Al<sub>2</sub>SiO<sub>5</sub> with an amorphous structure, reaction Si-O + HCl → Si-Cl + H-O of one molecule with one Si-O bond, at the TS for cleavage of one typical Si–O bond (length 1.63 Å, Si–O–Si angle 137°, Si center bound to 4 O, departing O to 2 Si) | r2SCAN+rVV10 (remark: a learned potential made the glass; other bonds change too) | imag. freq. (rest of host fixed): 128 1/cm | r(Si_attacked–O_leaving): 1.82 Å | d(Si–Cl) between the attacked atom and the Cl from the molecule: 2.42 Å | distance d(Cl–H) between the molecule's Cl and the H being transferred: 1.86 Å | separation between the departing oxygen and the hydrogen being transferred: 1.02 Å